AgAuSrO2 in C2/c by PBE0 → calculated bandgap 3.29 eV
RuCu₂O₂F₄ in C2/m, in the RuAg₂O₂F₄ lattice by SOGGA11-X → calculated bandgap 2.92 eV
CsIrS₂ in R3m by MACE-MPA-0 (machine-learned potential) → formation energy -0.60 eV atom⁻¹
Pt3Ni4 in C2/m by r²SCAN → formation energy -0.11 eV atom⁻¹
Ge₅S₂Se₈ in C2/m, in the Sn₅S₂Se₈ lattice by r2SCAN+rVV10 → average nearest-neighbor distance 2.561 angstrom, mean Ge-site bond distance (CN = 6) 2.612 angstrom
GaAl₃P₃As in R3m by DFT-LDA → formation energy -0.52 eV atom⁻¹
Nb₂Co₄AlGa in P4/mmm, P4/mmm configuration, 33% heteroatomic pairs by GGA-PBEsol → N(E) within ~0.4 eV of EF 0.791 states/eV per atom, energy relative to the P4/mmm ordering with 100% unlike pairs 75.85 meV atom⁻¹
La₅V₂O₁₂ in C2/m, ferromagnetic by GGA-PBEsol (remark: doubtful) → conduction-band effective mass 1.79 mₑ
TiRh in Pmma by r²SCAN → incompressibility 203 GPa
Nb2VMo in P4/mmm by HSE12s → volume 15.9 Å³ per atom
SnGe₂C₃Si₂ in P1, (001) plane strained biaxially by +2.4% by N12 → E(ε) − E(0) 11.80 meV atom⁻¹, avg. in-plane stress (+ = tension) 5.601 GPa
molybdenum ditelluride, sheet, +0.8% in-plane biaxial strain by PET-OMAD-S (machine-learned potential) → E(ε) − E(0) 1.415 meV atom⁻¹, average in-plane stress (tensile positive) 0.772 N/m